Calculated properties

| Formula | Case | Theory | Remark | Result |
|---|---|---|---|---|
| amorphous oxide with a metal composition of In:Ga:Zn = 2:1:1 | O atom (bonded to 1 In and 2 Ga; 3.51 Å from the defect) at an O vacancy (charge 0; the missing O was bonded to 1 In and 2 Ga; nearest metals Ga at 1.6 Å, Ga at 1.6 Å, In at 2.1 Å, Zn at 3.2 Å and In at 3.2 Å) | DFT (r2SCAN) | such values missed their lab check; a learned potential made the glass | ¹⁷O C_Q 4.70 MHz; EFG tensor asymmetry 0.20 |
| splitting of an adsorbed H2 molecule into 2 H adatoms on H-precovered Mo(110), initial H coverage 8.0 nm⁻² | periodic surface cell of 1.12 square nanometres | RPBE//rev-vdW-DF2 | - | transition-state energy relative to the separately adsorbed products 0.99 eV; E_TS relative to the gas-phase reactant -0.02 eV; transition-state energy relative to that on the clean surface, both referenced to the gas phase 0.12 eV |